Calculated properties

Calculations on intermetallic Th2InGa2 (P4/mbm, no. 127) with r2SCAN meta-GGA yield a calculated energy gap of 0.00 eV.
With HSE06 hybrid DFT, we obtain for Ba2LaOsO6 (barium lanthanum osmium oxide) (R-3, no. 148) a net spin moment of 0.00 μB per atom.
Calculations on C5H4OS2 (P21) with revPBE+D3 yield a ΔHf of -0.02 eV per atom.
With HSE06 hybrid DFT, we obtain for ThMoO4(TeO3) (P3m1) a calculated energy gap of 5.20 eV.
Calculations on Cu2Zn2Al4Te9 (copper zinc aluminum telluride) (P1, no. 1) with r2SCAN+rVV10 yield a ρ_calc of 5.18 g/cm^3, a ΔE vs. competing phases of 11 meV per atom and an energy of cohesion of 3.36 eV per atom.
With r2SCAN meta-GGA, we obtain for CdB2O4 (P21/c) a ΔHf of -2.22 eV per atom.
Calculations on NaReO4 (I41/a) with r2SCAN meta-GGA yield a cell volume per atom of 13.8 Å^3/atom.
Calculations on intermetallic NbNiGa (Cmcm, no. 63) with DFT (PBE) yield a ρ_calc of 8.63 g/cm^3, a ΔE vs. competing phases of -17 meV per atom, an energy of cohesion of 5.17 eV per atom and a density of states at the Fermi energy of 1.07 per eV per atom.
Calculations on Ac2MgSiO6 (Fm-3m) with r2SCAN meta-GGA yield a cell volume per atom of 11.7 Å^3/atom.
Calculations on intermetallic ScMn2FeIr4 (Cmmm, no. 65) with r2SCAN meta-GGA yield a cell volume per atom of 14.5 Å^3/atom.
With r2SCAN+rVV10, we obtain for BrCNO (Cmc2_1, no. 36) a ρ_calc of 2.85 g/cm^3, a ΔE vs. competing phases of 464 meV per atom and an energy of cohesion of 4.28 eV per atom.
Calculations on B2CdTe4 (I-4, no. 82) with HSEsol yield a ΔHf of 0.05 eV per atom.
Calculations on Mn3Rh3GaSi2 (manganese rhodium gallium silicide) (P-62m, no. 189) with DFT (PBE) yield a net spin moment of 1.25 μB per atom.
Calculations on Lu2O(SeO3)2 (P42/ncm) with HSE06 hybrid DFT yield a net spin moment of 0.00 μB per atom.
With DFT (PBE), we obtain for PSTi2 (P6_3/mmc, no. 194) a ρ_calc of 4.30 g/cm^3, an energy of cohesion of 5.53 eV per atom and a density of states at the Fermi energy of 0.66 per eV per atom.
Calculations on Bi2HfO4Se (P4/nbm, no. 125) with r2SCAN+rVV10 yield a cell volume per atom of 15.4 Å^3/atom.